Calculated properties

[PET-OMat-S+D3(BJ) (machine-learned potential)] RbKGe2H6 in Pm: G_VRH = 8.35 GPa, E_Hill = 20.67 GPa, highest zone-center phonon frequency of the computed cell = 1718 cm-1, alloy formation enthalpy from the P21/m parent compounds KGeH3 and RbGeH3 = 2.078 meV per atom, ν_H = 0.237, aggregate compressional wave velocity V_P = 3.017 km/s
[r²SCAN] HgAl2SnO6 in No. 148: electron band mass = 0.33 m_0
[HSE06] fluorite-type PtSn2, (311) surface, 3.9 Å thin film: DOS near E_F (about ±0.2 eV) = 0.557 states/eV per atom
[r²SCAN] Pb5STe4 in C2/m: lattice parameter along the a axis = 15.04 angstrom, b = 4.543 angstrom, c = 11.11 angstrom
[PET-OMat-S (machine-learned potential)] CuMoO4 in Cmcm: lowest q = 0 optical phonon frequency ν_opt (minus sign if imaginary) = 47.51 cm-1
[HSE06] NbPt in No. 123, neutral H interstitial, 32 atoms/cell: DOS near E_F (about ±0.4 eV) = 0.424 states/eV per atom
[LDA] TiTa2Ru5Al2 in P4/mmm: E_f = -0.6 eV atom⁻¹
[rev-vdW-DF2] 1T-ZrTe2, Ca atom occupying a Zr lattice site, 1 of 9 replaced: substitutional energy = 0.5 eV
[PBEsol] Ir2Cu3 in No. 166 (remark: without LO-TO splitting): highest-frequency Γ mode without LO–TO splitting = 259 cm-1
[r²SCAN] TaNi2Si2 in No. 69: volume per atom = 13 Å³ per atom
[evGW0@PBEsol] RbAuZnS2 in No. 12, Se atom occupying a S lattice site, 1 of 12 replaced: calculated largest eigenvalue gap in the neighborhood of the Fermi level = 2.847 eV, calculated gap between the highest occupied and lowest unoccupied levels = 2.847 eV
[PBEsol] Ti2NiAs in P21/m, (010) surface, 5.4 Å film: specific surface energy = 2.1 J/m2
[PBEsol] Ni3B in No. 82, (110) surface, 11.8 Å thin film: specific surface energy = 2.3 J/m2
[HSEsol] Cu2GeS2Te in No. 44, (100) surface, 7.8 Å thin film: calculated VBM–CBM gap = 1.1 eV
[PET-OMat-S (machine-learned potential)] TlCoBiCl6 in P312, (11-20) surface, 10.0 Å film: specific surface energy = 0.1 J/m2
[PBEsol] TiPd2In in Fm-3m, (110) surface, 9.0 Å film: specific surface energy = 1.5 J/m2